Simulation summary

Task: estimate the DFT (PBEsol) result for URh2Pb2 (space group I4/mmm, tetragonal).
Answer: density of states within about 0.4 eV of the Fermi energy 1.789 states/eV per atom and highest spin moment of any atom 2.596 Bohr magnetons

Q: What does vdW-DF2 give for WCrNi6 (space group Pmm2, orthorhombic) (-1% strain applied along the [010] axis)?
A: The density of states within about 0.4 eV of the Fermi energy is 0.910 states/eV per atom and the highest spin moment of any atom is 1.134 Bohr magnetons.

Task: estimate the hybrid DFT (HSE06) result for NbMoSi2C4 (space group P3m1, trigonal) (P3m1 chemical order, 30% hetero-pairs) (remark: doubtful: the average over energy may be far from the value at the Fermi level itself, and can even change the other way).
Answer: density of states within about 0.4 eV of the Fermi energy 0.316 states/eV per atom

Q: What does DFT (PBEsol) give for Sc8C2N2Se3S (space group C2/m, monoclinic) ((001)-plane biaxial strain: -4.5%)?
A: The density of states within about 0.4 eV of the Fermi energy is 0.261 states/eV per atom, the strain energy per atom is 59.73 meV/atom and the avg. in-plane stress (+ = tension) is -14.73 GPa.